First-principles data

## non-crystalline HfO2 with 6.7 surface OH groups per square nanometer, reaction [C4H9S]* + ZrCl4 → Cl* + [C4H9S]ZrCl3 at a full inhibitor layer of butanethiol (bound by BuSH + OH* → C4H9S* + H2O; 3.3 per nm²), 1.19 nm² supercell
rev-vdW-DF2//r2SCAN+rVV10 results
remark: not checked against measurements; one patch of a glass that a learned potential made
reaction energy between isolated reactants and isolated products: 0.36 eV

## Si-H-terminated α-cristobalite SiO2(101) (4.9 groups/nm²), reaction HfCp(NMe2)3 → Hf(C5H5)(NMe2)2* + NMe2* (opening one of the surface's Si-O bonds; HfCp(NMe2)3 = (cyclopentadienyl)tris(dimethylamido)hafnium), 1.63 nm² supercell
rev-vdW-DF2//r2SCAN+rVV10 results
remark: not checked against measurements
reaction energy from the separated reactants to the adsorbed products: 0.19 eV

## clean (111) surface of copper, reaction RuO4 → RuO4* (between the inhibitors) at a full inhibitor layer of octylphosphonic acid (bound by OctPO3H2 → PC8H18O3* + ½ H2; 5.4 per nm²), less one molecule per cell,, 1.48 nm² supercell
optB88-vdW//r2SCAN+rVV10 results
remark: not checked against measurements; the inhibitors move aside, over an unknown barrier; the reference layer relaxed to a lower form
reaction energy from the separated reactants to the adsorbed products: -1.74 eV

## TiN(111), with a full layer of O in the places of the next N, and H on one O in three, reaction O-H* + CoCp(CO)2 → O-Co(CO)2* + CpH (CoCp(CO)2 = dicarbonyl(cyclopentadienyl)cobalt), 0.93 nm² cell
RPBE//r2SCAN+rVV10 results
remark: not checked against measurements; a structure isn't fully relaxed
reaction energy from the separated reactants to the adsorbed products: 1.29 eV
desorption energy of the gaseous by-product: -0.08 eV

## clean (0001) surface of ruthenium, reaction C4H11O3Si* + H2 → Si(nBu)(OH)3 + H* at a full inhibitor layer of butyltrihydroxysilane (bound by Si(nBu)(OH)3 → SiC4H11O3* + ½ H2; 5.1 per nm²), 1.57 nm² supercell
r2SCAN+rVV10 results
remark: this method missed its lab check on layers' densities and losses; other bonds change too
reaction energy from the separated reactants to the adsorbed products: 0.09 eV
reaction energy between isolated reactants and isolated products: 1.91 eV
desorption energy of the gaseous by-product: 1.82 eV

## bare W(110), reaction HfCpCl3 → Hf(C5H5)Cl2* + Cl* (HfCpCl3 = trichloro(cyclopentadienyl)hafnium) at a full inhibitor layer of butanethiol (bound by BuSH → C4H9S* + ½ H2; 6.1 per nm²), less one molecule per cell,, 1.48 nm² cell
rev-vdW-DF2//r2SCAN+rVV10 results
remark: not checked against measurements; the inhibitors move aside, over an unknown barrier; the reference layer relaxed to a lower form
reaction energy from the separated reactants to the adsorbed products: 1.38 eV

## hydroxylated monoclinic ZrO2(-111) facet bearing 4.5 bridging OH groups per square nanometer, reaction Ru(acac)3 → Ru(acac)2* + acac* (Ru(acac)3 = tris(acetylacetonato)ruthenium), 1.33 nm² supercell
rev-vdW-DF2//r2SCAN+rVV10 results
remark: not checked against measurements
reaction energy from the separated reactants to the adsorbed products: -1.48 eV

## a-Si3N4 with 4.3 NH2/nm² and 4.3 NH/nm², reaction N-[C6H12BO2]* + HfCl4 → N-HfCl3* + [C6H12BO2]Cl at a full inhibitor layer of pinacolborane (bound by HBpin + H* → BC6H12O2* + H2; 1.7 per nm²), 1.16 nm² supercell
rev-vdW-DF2//r2SCAN+rVV10 results
remark: not checked against measurements; its edge-sharing tetrahedra may be unusually reactive; one patch of a glass that a learned potential made; the slab has a lower form
reaction energy from the separated reactants to the adsorbed products: -0.91 eV
reaction energy between isolated reactants and isolated products: -0.02 eV

## Si(100)-(2×1), with one Cl on each dimer atom, reaction MoCl5 → MoCl4* + Cl* (opening one of the surface's Si-Si bonds), 1.18 nm² cell
rev-vdW-DF2//r2SCAN+rVV10 results
remark: not checked against measurements; the path runs on past a lower product
reaction energy from the separated reactants to the adsorbed products: 0.86 eV